Computed values

Hf⁺ production in the gas phase through e⁻ + HfBr → Hf⁺ + Br + 2e⁻
functional: PBE0-D3(BJ)//ωB97X-D3(BJ)
remark: not checked against measurements; includes a large, rough spin-orbit shift; an atom's spin-orbit lowering may be too small
0 K thermochemical threshold energy: 10.91 eV

Si, Al-Al pair (Al<sub>Si</sub>–Al<sub>Si</sub>), charge -1, spin 1/2, about D3d symmetry, nucleus: Si with 4 Si at 2.34 to 2.36 Å, 3.89 Å from the atom with the most spin, mean of 12 alike
functional: HSE06
∫(ρ↑ − ρ↓) dV over the atom's Voronoi cell: 0.000 electrons